First-principles data

r2SCAN meta-GGA predicts that Rb5AgSe3 [Cmc21] has a formation enthalpy of -1.09 eV atom⁻¹.
r2SCAN meta-GGA predicts that BaAlBO₄ [#216] has a computed energy gap of 4.38 eV.
r2SCAN meta-GGA predicts that EuGdN₂ [#123] has a theoretical density of 8.95 g/cm^3, a signed distance to the hull of all other phases (positive above) of 9 meV per atom, an energy of cohesion of 5.37 eV atom⁻¹ and a DOS(EF) of 0.90 per eV per atom.
r2SCAN meta-GGA gives Cs₂RbSrBr₅ [#4] a formation enthalpy of -2.16 eV atom⁻¹.
r2SCAN+D4 predicts that BiSbF8 [P21/m] has a formation enthalpy of -2.54 eV atom⁻¹.
r2SCAN+U predicts that AgMn(CO3)2 [P-1] has a computed energy gap of 0.72 eV.
DFT (PBE) predicts that Nb₄CoP [#124] has a total magnetic moment per atom of 0.00 μB/atom.
r2SCAN meta-GGA gives GdMoC₂ [#194] a largest local moment of 7.03 Bohr magnetons, a saturation magnetization of 1.55 T, an absolute value of the spin polarization at EF of 6 % and a min(E_non-FM) − EFM of 3 meV per magnetic atom.